Calculated properties

formula & space group & functional & result \\
\hline
BiCdO$_2$I & Cmcm & r2SCAN meta-GGA & high-frequency dielectric constant 5.87 \\
Nd8Ti8O19Se9 & P4/mmm & r2SCAN meta-GGA & high-frequency dielectric constant 7.15; lowest optic-mode frequency ω$_{opt}$,min -64 cm⁻¹; wavenumber of the highest vibrational mode at the Brillouin zone center with TO–LO splitting 1017 cm⁻¹; highest principal index of refraction 2.78; largest principal Born effective charge of Ti 8.77 e \\
KAg3S2 & P-3m1 & r2SCAN meta-GGA & high-frequency dielectric constant 4.81; lowest optic-mode frequency ω$_{opt}$,min 47 cm⁻¹; wavenumber of the highest vibrational mode at the Brillouin zone center with TO–LO splitting 364 cm⁻¹; frequency of K vibrating in phase with its periodic images 70 cm⁻¹ \\
KYO$_2$ & R$\bar{3}$m & r2SCAN meta-GGA & high-frequency dielectric constant 3.34; frequency of the softest optical mode at the Brillouin-zone center 108 cm⁻¹; wavenumber of the highest vibrational mode at the Brillouin zone center with TO–LO splitting 543 cm⁻¹ \\
NaCoSe$_2$ & P$\bar{3}$m1 & r2SCAN meta-GGA & high-frequency dielectric constant 11.97; frequency of the softest optical mode at the Brillouin-zone center 131 cm⁻¹; maximum vibrational wavenumber 278 cm⁻¹ \\
scheelite-type CsTcO$_4$ & I4$_1$/a & r2SCAN meta-GGA & high-frequency dielectric constant 2.61; lowest optic-mode frequency ω$_{opt}$,min 18 cm⁻¹; wavenumber of the highest vibrational mode at the Brillouin zone center with TO–LO splitting 966 cm⁻¹; width of the negative-permittivity region between 770 and 1250 cm⁻¹ 39 cm⁻¹ \\
LiAsTe$_2$ & R$\bar{3}$m & r2SCAN meta-GGA & high-frequency dielectric constant 20.28 \\
Ba$_2$YTaO$_6$ & I4/m & r2SCAN meta-GGA & high-frequency dielectric constant 4.26; frequency of the softest optical mode at the Brillouin-zone center 16 cm⁻¹; wavenumber of the highest vibrational mode at the Brillouin zone center with TO–LO splitting 815 cm⁻¹; average frequency ω$_{avg}$ of the polar lattice vibrations 135 cm⁻¹ \\